Simulation summary

[r²SCAN molecular dynamics] MoS2, struck S lattice atom, 2H phase, CN = 3 (Mo), 150-atom supercell, T = 0 K, r2SCAN+rVV10 lattice parameters, v₀ ∥ [0.7 0.3 -1 0.48], 31° from a bond axis, miss distance 0.8 Å to the S atom 4.4 Å ahead (remark: not checked against measurements): threshold displacement energy (for any lasting damage) = 49.1 eV, threshold displacement energy (for a Frenkel pair, not necessarily of the struck atom) = 49.1 eV
[r²SCAN molecular dynamics] Sb2Te3, struck Te lattice atom, tetradymite structure, primary knock-on with 3 Sb bonds, 140 atoms at 0 K, r2SCAN+rVV10 cell, initial momentum along [-0.48 1 -0.52 -0.01], 46° from the nearest bonded neighbour, 0.2 Å impact parameter on the Te atom 4.3 Å ahead (remark: not checked against measurements): threshold displacement energy (for any lasting damage) = 13.7 eV, threshold displacement energy (for a Frenkel pair, not necessarily of the struck atom) = 13.7 eV